Calculations on Cu$_3$AuPd$_2$ (space group No. 123) with BEEF-vdW yield an average DOS within approximately ±0.2 eV of the Fermi level of 0.277 states/eV per atom.

With DFT-r2SCAN, we obtain for LaHfCu2 (space group P4/mmm) an average DOS within approximately ±0.2 eV of the Fermi level of 0.934 states/eV per atom, a ⟨v$_F$⟩ of 3.750 10⁵ m/s, a polarization-averaged intraband plasma energy of 5.040 eV, an intraband plasma energy for polarisation parallel to the basal plane of 5.204 eV, a ħω_p,c of 4.694 eV and an orientation-averaged ρλ product of 10.11 10⁻¹⁶ Ω m².

With LDA (VWN), we obtain for SrMgZnAl (space group F-43m) (at 1.5 GPa) an average DOS within approximately ±0.2 eV of the Fermi level of 0.351 states/eV per atom and a ⟨v$_F$⟩ of 8.384 10⁵ m/s.

Calculations on Cr$_2$Ti$_2$C$_3$ (space group No. 12) with DFT-HSE06 yield an average DOS within approximately ±0.2 eV of the Fermi level of 0.470 states/eV per atom.

With DFT-HSE06, we obtain for PdSr (space group No. 166) (on the lattice of SrCu) an average DOS within approximately ±0.2 eV of the Fermi level of 0.596 states/eV per atom and a ⟨v$_F$⟩ of 3.243 10⁵ m/s.

Calculations on Pb$_2$ZnBeAs$_4$ (space group No. 121) with DFT (LDA) yield an average DOS within approximately ±0.2 eV of the Fermi level of 0.080 states/eV per atom.

Calculations on InScY$_2$O (space group No. 123) with DFT-HSE06 yield an average DOS within approximately ±0.2 eV of the Fermi level of 0.600 states/eV per atom.

With HSEsol, we obtain for Mg2Sc6O (space group Fm-3m) an average DOS within approximately ±0.2 eV of the Fermi level of 0.686 states/eV per atom, a VRH shear modulus G of 48.61 GPa, a VRH-averaged elastic modulus E of 117.7 GPa, an elastic stiffness constant C$_{11}$ of 108.2 GPa, an elastic stiffness constant C$_{12}$ of 47.68 GPa and an elastic stiffness constant C$_{44}$ of 66.79 GPa.

With optB88-vdW, we obtain for Lu3SnC (space group Pm-3m) (on the lattice of Sc3SnC) an average DOS within approximately ±0.2 eV of the Fermi level of 0.344 states/eV per atom.

Calculations on Mo$_2$SeTe$_3$ (space group No. 6) (+3% uniaxial strain along [100]) with DFT (LDA) yield an average DOS within approximately ±0.2 eV of the Fermi level of 0.410 states/eV per atom, a ΔE vs. the undeformed cell of 7.100 meV/atom and a longitudinal stress in uniaxial tension (+) or compression (−) of 3.333 GPa.

Calculations on MoWAl (space group I4mm) with DFT-PBEsol yield an average DOS within approximately ±0.2 eV of the Fermi level of 0.767 states/eV per atom, a ⟨v$_F$⟩ of 3.526 10⁵ m/s, a VRH shear modulus G of 97.99 GPa, a VRH-averaged elastic modulus E of 255.2 GPa, an elastic stiffness constant C$_{11}$ of 343.4 GPa and an elastic stiffness constant C$_{12}$ of 164.0 GPa.

Calculations on ZnTi$_2$Ge$_3$ (space group No. 38) (+2% biaxial strain in the (100) plane) with LDA (VWN) yield an average DOS within approximately ±0.2 eV of the Fermi level of 0.521 states/eV per atom.

Calculations on InTi$_2$NbB (space group No. 123) (on the lattice of HfTi2InB) with AM05 yield an average DOS within approximately ±0.2 eV of the Fermi level of 0.796 states/eV per atom.

Calculations on PbGe$_2$SSe$_2$ (space group No. 164) with DFT-PBEsol yield an average DOS within approximately ±0.2 eV of the Fermi level of 0.011 states/eV per atom, a VRH shear modulus G of 41.09 GPa, a VRH-averaged elastic modulus E of 101.1 GPa, an elastic stiffness constant C$_{11}$ of 111.5 GPa, an elastic stiffness constant C$_{12}$ of 25.10 GPa and an elastic stiffness constant C$_{13}$ of 46.62 GPa.

With vdW-DF2, we obtain for VS (space group No. 62) (+1% biaxial strain in the (001) plane) an average DOS within approximately ±0.2 eV of the Fermi level of 0.761 states/eV per atom, a ΔE vs. the undeformed cell of 1.237 meV/atom and an average in-plane normal stress (+ tensile, − compressive) of 1.826 GPa.

Calculations on PtNb$_2$ (space group No. 140) (+1.6% biaxial strain in the (001) plane) with WC yield an average DOS within approximately ±0.2 eV of the Fermi level of 0.964 states/eV per atom.

Calculations on Ta6O (space group C2/m) (-2.4% biaxial strain in the (001) plane) with DFT-PBEsol yield an average DOS within approximately ±0.2 eV of the Fermi level of 0.522 states/eV per atom, a ΔE vs. the undeformed cell of 20.58 meV/atom and an average in-plane normal stress (+ tensile, − compressive) of -8.906 GPa.

Calculations on BiCdCs (space group No. 129) (+5.4% shear strain between [100] and [001]) with DFT (LDA) yield an average DOS within approximately ±0.2 eV of the Fermi level of 0.113 states/eV per atom, a ΔE vs. the undeformed cell of 1.537 meV/atom and a σ$_{shear}$ of 0.274 GPa.

Calculations on Al$_2$In$_3$Zr$_3$ (space group No. 189) with DFT-HSE06 yield an average DOS within approximately ±0.2 eV of the Fermi level of 0.500 states/eV per atom, a VRH shear modulus G of 62.86 GPa, a VRH-averaged elastic modulus E of 155.2 GPa, an elastic stiffness constant C$_{11}$ of 153.7 GPa, an elastic stiffness constant C$_{12}$ of 62.45 GPa and an elastic stiffness constant C$_{13}$ of 69.26 GPa.

Calculations on Zn2SnPbSb4 (space group I-4) with optB86b-vdW yield an average DOS within approximately ±0.2 eV of the Fermi level of 0.091 states/eV per atom.

With optB88-vdW, we obtain for TaRh2Ga (space group P4/mmm) (on the lattice of VRh2Ga) an average DOS within approximately ±0.2 eV of the Fermi level of 0.422 states/eV per atom and a ⟨v$_F$⟩ of 6.823 10⁵ m/s.

With DFT-HSE06, we obtain for Ti$_4$Ag (space group No. 139) an average DOS within approximately ±0.2 eV of the Fermi level of 0.847 states/eV per atom.

Calculations on Sr2Hg2PAs (space group P-6m2) with LDA (VWN) yield an average DOS within approximately ±0.2 eV of the Fermi level of 0.450 states/eV per atom.

With MS-PBEl, we obtain for Cu$_2$Ca$_2$AsSb (space group No. 187) (+2.4% biaxial strain in the (10-10) plane, other dimensions held) an average DOS within approximately ±0.2 eV of the Fermi level of 0.169 states/eV per atom, a ΔE vs. the undeformed cell of 7.637 meV/atom and an average in-plane normal stress (+ tensile, − compressive) of 2.876 GPa.